Computed values

| Crystal | Case | Method | Remark | d(O–O) [angstrom] | Highest local vibrational mode frequency of the defect (harmonic, frozen host) [1/cm] | avg. Bader charge per atom of that O [e] |
|---|---|---|---|---|---|---|
| O₂_i molecule in a-In-Ga-Zn-O at an In:Ga:Zn atomic ratio of 1:1:4 | charge -2, as a peroxide ion, with O bonded to Ga at 1.98 Å, In at 2.17 Å, and O bonded to Zn at 1.98 Å, Zn at 2.06 Å | r2SCAN | a learned potential made the glass | 1.480 | 865 | -0.71 |
| O_i in a-In-Ga-Zn-O (In:Ga:Zn = 10:1:1) | charge 0, as a peroxide ion, with O bonded to In at 2.24 Å, Ga at 2.26 Å, In at 2.27 Å, and O bonded to In at 2.14 Å, In at 2.29 Å | r2SCAN | a learned potential made the glass | 1.480 | 852 | -0.71 |
| O_i in a-In-Ga-O (In:Ga = 1:5) | charge 0, as a peroxide ion, with O bonded to Ga at 1.88 Å, Ga at 1.96 Å, and O bonded to Ga at 1.87 Å | r2SCAN | a learned potential made the glass | 1.478 | 888 | -0.70 |
| single O₂ molecule in an interstitial position in low-density (5.24 g/cm³) amorphous InGaZnO₄ | charge -2, as a peroxide ion, with O bonded to Zn at 2.01 Å, Zn at 2.03 Å, and O bonded to Ga at 1.84 Å | r2SCAN | a learned potential made the glass | 1.488 | 879 | -0.70 |
| an interstitial O2 molecule in amorphous Ga-Zn oxide (Ga:Zn = 5:1) | charge 0, as a triplet O2 molecule, with O bonded to no metal, and O bonded to no metal | r2SCAN | a learned potential made the glass | 1.209 | 1549 | -0.06 |
| O₂_i molecule in a-In-Ga-Zn-O at an In:Ga:Zn atomic ratio of 2:3:1 | charge 0, as a triplet O2 molecule, with O bonded to no metal, and O bonded to Zn at 2.21 Å | r2SCAN | a learned potential made the glass | 1.226 | 1420 | -0.10 |
| peroxy linkage formed by self-trapped holes (charge state +2) in an amorphous oxide of In and Ga in the atomic ratio 3:1 | charge +2, as a peroxide ion, with O bonded to In at 2.19 Å, In at 2.19 Å, In at 2.27 Å, and O bonded to In at 2.23 Å, In at 2.23 Å, In at 2.54 Å | r2SCAN | a learned potential made the glass | 1.508 | 835 | -0.73 |
| interstitial O in amorphous In-Ga-Zn oxide (In:Ga:Zn = 5:1:6) | charge 0, as a peroxide ion, with O bonded to Ga at 1.88 Å, In at 2.37 Å, and O bonded to Zn at 2.01 Å, Zn at 2.12 Å, In at 2.36 Å | r2SCAN | a learned potential made the glass | 1.519 | 828 | -0.73 |
| O₂_i molecule in a-In-Ga-Zn-O at an In:Ga:Zn atomic ratio of 2:1:2 | charge -2, as a peroxide ion, with O bonded to Zn at 2.03 Å, Zn at 2.26 Å, and O bonded to Zn at 1.97 Å, Zn at 2.05 Å, In at 2.48 Å | r2SCAN | a learned potential made the glass | 1.469 | 898 | -0.72 |
| O_i in a-In-Ga-Zn-O (In:Ga:Zn = 1:3:2) | charge 0, as a peroxide ion, with O bonded to Ga at 1.87 Å, Zn at 2.07 Å, and O bonded to In at 2.19 Å, In at 2.25 Å | r2SCAN | a learned potential made the glass | 1.488 | 826 | -0.70 |
| peroxy linkage formed by self-trapped holes (charge state +2) in an amorphous oxide of In and Ga in the atomic ratio 1:1 | charge +2, as a peroxide ion, with O bonded to Ga at 2.08 Å, Ga at 2.29 Å, In at 2.41 Å, and O bonded to In at 2.12 Å, In at 2.30 Å | r2SCAN | a learned potential made the glass | 1.497 | 863 | -0.71 |
| an interstitial O2 molecule in amorphous In-Ga-Zn oxide (In:Ga:Zn = 3:2:1) | charge -2, as a peroxide ion, with O bonded to Ga at 2.13 Å, In at 2.29 Å, and O bonded to In at 2.20 Å, In at 2.25 Å, In at 2.40 Å | r2SCAN | a learned potential made the glass | 1.474 | 866 | -0.70 |
| (O₂)_i in a-GaZnO (Ga:Zn = 2:1) | charge -2, as a peroxide ion, with O bonded to Zn at 1.96 Å, Zn at 2.08 Å, and O bonded to Zn at 2.03 Å, Zn at 2.06 Å, Zn at 2.20 Å | r2SCAN | a learned potential made the glass | 1.486 | 856 | -0.71 |
| O_i in a-Ga-Zn-O (Ga:Zn = 1:1) | charge 0, as a peroxide ion, with O bonded to Zn at 1.99 Å, Ga at 2.01 Å, and O bonded to Ga at 1.89 Å | r2SCAN | a learned potential made the glass | 1.490 | 882 | -0.72 |
| O₂_i molecule in a-In-Ga-Zn-O at an In:Ga:Zn atomic ratio of 4:1:1 | charge -1, as a superoxide ion, with O bonded to Zn at 2.11 Å, and O bonded to Ga at 1.99 Å, In at 2.47 Å | r2SCAN | a learned potential made the glass | 1.329 | 1121 | -0.43 |
| O_i in a-In-Ga-Zn-O (In:Ga:Zn = 1:2:1) | charge 0, as a peroxide ion, with O bonded to Ga at 1.87 Å, Zn at 2.22 Å, and O bonded to Zn at 1.96 Å, In at 2.15 Å | r2SCAN | a learned potential made the glass | 1.482 | 882 | -0.71 |
| peroxy linkage formed by self-trapped holes (charge state +2) in an amorphous oxide of In and Zn in the atomic ratio 1:1 | charge +2, as a peroxide ion, with O bonded to Zn at 2.10 Å, In at 2.16 Å, In at 2.30 Å, and O bonded to Zn at 2.03 Å, Zn at 2.07 Å | r2SCAN | a learned potential made the glass | 1.499 | 836 | -0.71 |
| O_i in a-In-Ga-Zn-O (In:Ga:Zn = 1:3:6) | charge 0, as a peroxide ion, with O bonded to Ga at 1.92 Å, Zn at 2.23 Å, and O bonded to Ga at 1.92 Å, Ga at 1.94 Å | r2SCAN | a learned potential made the glass | 1.478 | 901 | -0.71 |
| O_i in a-In-Ga-Zn-O (In:Ga:Zn = 2:1:3) | charge 0, as a peroxide ion, with O bonded to Zn at 2.14 Å, In at 2.27 Å, In at 2.34 Å, and O bonded to Zn at 2.06 Å, Zn at 2.07 Å, Ga at 2.23 Å | r2SCAN | a learned potential made the glass | 1.481 | 860 | -0.72 |
| O_i in a-Ga-Zn-O (Ga:Zn = 1:2) | charge 0, as a peroxide ion, with O bonded to Ga at 1.89 Å, Zn at 2.03 Å, and O bonded to Zn at 2.05 Å, Zn at 2.23 Å, Zn at 2.24 Å | r2SCAN | a learned potential made the glass | 1.493 | 849 | -0.71 |
| peroxy linkage formed by self-trapped holes (charge state +2) in an amorphous oxide of In and Zn in the atomic ratio 1:2 | charge +2, as a peroxide ion, with O bonded to In at 2.20 Å, In at 2.38 Å, and O bonded to Zn at 1.98 Å, Zn at 1.98 Å, In at 2.36 Å | r2SCAN | a learned potential made the glass; the holes would rather be in the valence band | 1.503 | 831 | -0.71 |
| O_i in a-In-Ga-Zn-O (In:Ga:Zn = 4:2:3) | charge 0, as a peroxide ion, with O bonded to Zn at 1.91 Å, In at 2.18 Å, and O bonded to In at 2.22 Å, In at 2.28 Å, In at 2.31 Å | r2SCAN | a learned potential made the glass | 1.503 | 864 | -0.72 |
| O_i in a-In-Ga-Zn-O (In:Ga:Zn = 1:4:1) | charge 0, as a peroxide ion, with O bonded to Ga at 1.96 Å, In at 2.28 Å, and O bonded to Ga at 1.97 Å, Ga at 2.11 Å | r2SCAN | a learned potential made the glass | 1.464 | 918 | -0.71 |
| (O₂)_i in a-InZnO (In:Zn = 2:1) | charge -2, as a peroxide ion, with O bonded to In at 2.26 Å, In at 2.35 Å, and O bonded to Zn at 2.10 Å, In at 2.32 Å, In at 2.35 Å | r2SCAN | a learned potential made the glass | 1.478 | 837 | -0.71 |